Calculated properties

## PbK2Br6 in P21/c, no. 14
r²SCAN+rVV10 results
electrons per atom (filled shells, K 3p): 6.0
band centre from the valence band top (filled shells, K 3p): -11.72 eV
electrons per atom (filled shells, Pb 6s): 1.4
band centre from the valence band top (filled shells, Pb 6s): -7.47 eV
electrons per atom (filled shells, Pb 6p): 1.8
electrons per atom (filled shells, Br 4p): 5.4

## Ga2Co in Cmcm, no. 63
DFT (r2SCAN) results
electrons per atom (filled shells, Co 3d): 8.0
band centre from the Fermi level (filled shells, Co 3d): -1.76 eV
electrons per atom (filled shells, Ga 4s): 1.0
band centre from the Fermi level (filled shells, Ga 4s): -6.81 eV
electrons per atom (filled shells, Ga 4p): 2.2
band centre from the Fermi level (filled shells, Ga 4p): -4.22 eV

## Os2SrLi2O7 in I4/mmm, no. 139
DFT (r2SCAN) results
electrons per atom (filled shells, Os 5d): 5.3
band centre from the valence band top (filled shells, Os 5d): -4.97 eV
electrons per atom (filled shells, O 2p): 5.0
band centre from the valence band top (filled shells, O 2p): -4.36 eV

## Mo2MnFe5B2 in P4/mbm
DFT (r2SCAN) results
electrons per atom (filled shells, B 2p): 2.8
band centre from the Fermi level (filled shells, B 2p): -4.32 eV

## Pu3PbTl2O12 in P-1, no. 2
r²SCAN+U results
electrons per atom (filled shells, Tl 6s): 1.8
band centre from the valence band top (filled shells, Tl 6s): -2.77 eV
electrons per atom (filled shells, Tl 6p): 0.4
band centre from the valence band top (filled shells, Tl 6p): -2.92 eV
electrons per atom (filled shells, Pb 6s): 1.8
band centre from the valence band top (filled shells, Pb 6s): -5.60 eV

## Sr2H3Cl in P-3m1, no. 164
DFT (r2SCAN) results
electrons per atom (filled shells, H 1s): 1.7
band centre from the valence band top (filled shells, H 1s): -2.82 eV
electrons per atom (filled shells, Cl 3p): 5.8
band centre from the valence band top (filled shells, Cl 3p): -5.19 eV

## CsTlB2Cl8 in R-3
r²SCAN+rVV10 results
electrons per atom (filled shells, Cs 5p): 6.0
band centre from the valence band top (filled shells, Cs 5p): -5.88 eV
electrons per atom (filled shells, Tl 6s): 2.0
band centre from the valence band top (filled shells, Tl 6s): -2.68 eV
electrons per atom (filled shells, Tl 6p): 0.7
electrons per atom (filled shells, B 2p): 2.1

## La6SiAs2Se3 in C2/m, no. 12
r²SCAN+rVV10 results
electrons per atom (filled shells, La 5d): 2.0
electrons per atom (filled shells, La 4f): 0.2
band centre from the Fermi level (filled shells, La 4f): -2.18 eV
electrons per atom (filled shells, Si 3p): 3.0
band centre from the Fermi level (filled shells, Si 3p): -1.29 eV
electrons per atom (filled shells, As 4s): 1.5

## GaRuO4 in P21/c
DFT (r2SCAN) results
electrons per atom (filled shells, O 2p): 4.8
band centre from the valence band top (filled shells, O 2p): -3.45 eV

## Y2Nb2Ge2C in I4/mmm
DFT (r2SCAN) results
electrons per atom (filled shells, Y 4d): 2.0
band centre from the Fermi level (filled shells, Y 4d): -2.38 eV
electrons per atom (filled shells, Nb 4d): 4.1
band centre from the Fermi level (filled shells, Nb 4d): -2.82 eV
electrons per atom (filled shells, Ge 4s): 1.3
band centre from the Fermi level (filled shells, Ge 4s): -8.93 eV

## Al6Pt5Sr3 in Pmmn, no. 59
DFT (r2SCAN) results
electrons per atom (filled shells, Pt 5d): 9.2
band centre from the Fermi level (filled shells, Pt 5d): -3.67 eV
electrons per atom (filled shells, Al 3p): 2.2
band centre from the Fermi level (filled shells, Al 3p): -3.42 eV

## Y6RhS5 in C2/m
DFT (r2SCAN) results
electrons per atom (filled shells, Y 4d): 2.1
electrons per atom (filled shells, Rh 4d): 8.4
band centre from the Fermi level (filled shells, Rh 4d): -2.55 eV
electrons per atom (filled shells, S 3p): 4.7
band centre from the Fermi level (filled shells, S 3p): -5.09 eV

## Sc6NiGa5 in Cmmm
DFT (r2SCAN) results
electrons per atom (filled shells, Sc 3d): 1.9
band centre from the Fermi level (filled shells, Sc 3d): -2.01 eV
electrons per atom (filled shells, Ni 3d): 8.8
band centre from the Fermi level (filled shells, Ni 3d): -2.17 eV
electrons per atom (filled shells, Ga 4s): 1.2
band centre from the Fermi level (filled shells, Ga 4s): -6.79 eV

## Y3RuAl3Si2 in P-62m
DFT (r2SCAN) results
electrons per atom (filled shells, Y 4d): 2.1
band centre from the Fermi level (filled shells, Y 4d): -2.45 eV
electrons per atom (filled shells, Ru 4d): 7.5
band centre from the Fermi level (filled shells, Ru 4d): -1.92 eV
electrons per atom (filled shells, Al 3p): 2.1
band centre from the Fermi level (filled shells, Al 3p): -3.14 eV

## Ga3Hf2 in P4/m, no. 83
DFT (r2SCAN) results
electrons per atom (filled shells, Hf 5d): 3.2
band centre from the Fermi level (filled shells, Hf 5d): -2.24 eV
electrons per atom (filled shells, Ga 4s): 1.0
band centre from the Fermi level (filled shells, Ga 4s): -6.66 eV
electrons per atom (filled shells, Ga 4p): 2.1
band centre from the Fermi level (filled shells, Ga 4p): -3.35 eV

## Co2YGe2 in P4/nmm, no. 129
DFT (r2SCAN) results
electrons per atom (filled shells, Ge 4p): 3.0
band centre from the Fermi level (filled shells, Ge 4p): -3.46 eV

## SnTiCu2 in P4/mmm, no. 123
DFT (r2SCAN) results
electrons per atom (filled shells, Cu 3d): 9.7
band centre from the Fermi level (filled shells, Cu 3d): -3.10 eV
electrons per atom (filled shells, Ti 3d): 3.1
band centre from the Fermi level (filled shells, Ti 3d): -1.62 eV
electrons per atom (filled shells, Sn 5s): 1.5
band centre from the Fermi level (filled shells, Sn 5s): -7.97 eV

## Al4Zn3 in P6/mmm, no. 191
DFT (r2SCAN) results
electrons per atom (filled shells, Zn 3d): 9.9
band centre from the Fermi level (filled shells, Zn 3d): -8.34 eV
electrons per atom (filled shells, Al 3p): 2.4
band centre from the Fermi level (filled shells, Al 3p): -4.54 eV

## Bi2Sn2Hg in P4/mbm, no. 127
r²SCAN+rVV10 results
electrons per atom (filled shells, Hg 5d): 10
band centre from the Fermi level (filled shells, Hg 5d): -6.64 eV
electrons per atom (filled shells, Sn 5s): 1.7
band centre from the Fermi level (filled shells, Sn 5s): -6.62 eV
electrons per atom (filled shells, Sn 5p): 2.4
band centre from the Fermi level (filled shells, Sn 5p): -3.18 eV

## GaPd2Te in P21/c, no. 14
DFT (r2SCAN) results
electrons per atom (filled shells, Te 5s): 1.8
band centre from the Fermi level (filled shells, Te 5s): -11.94 eV
electrons per atom (filled shells, Te 5p): 4.1
band centre from the Fermi level (filled shells, Te 5p): -3.88 eV

## Rb3YNp2S6 in C2/m
r²SCAN+rVV10 results
electrons per atom (filled shells, S 3p): 4.8
band centre from the valence band top (filled shells, S 3p): -3.24 eV

## PdCo3Sc4 in P4/mmm, no. 123
DFT (r2SCAN) results
electrons per atom (filled shells, Sc 3d): 1.9
band centre from the Fermi level (filled shells, Sc 3d): -1.85 eV
electrons per atom (filled shells, Co 3d): 7.9
band centre from the Fermi level (filled shells, Co 3d): -1.80 eV
electrons per atom (filled shells, Pd 4d): 9.2
band centre from the Fermi level (filled shells, Pd 4d): -3.85 eV

## HfFePtAl in F-43m
DFT (r2SCAN) results
electrons per atom (filled shells, Hf 5d): 3.1
band centre from the Fermi level (filled shells, Hf 5d): -3.12 eV
electrons per atom (filled shells, Fe 3d): 7.0
band centre from the Fermi level (filled shells, Fe 3d): -1.48 eV
electrons per atom (filled shells, Pt 5d): 8.8
band centre from the Fermi level (filled shells, Pt 5d): -4.55 eV

## C14H14N4S4 in C2/c, no. 15
r²SCAN+rVV10 results
electrons per atom (filled shells, S 3p): 3.8
band centre from the valence band top (filled shells, S 3p): -3.31 eV